First-principles data

According to r²SCAN, a Ga-for-Si substitution (GaSi) in SnZn2SiN4 (Pmn2_1, No. 31) (1 in every 4 substituted) has a substitution energy E_sub of 3.71 eV.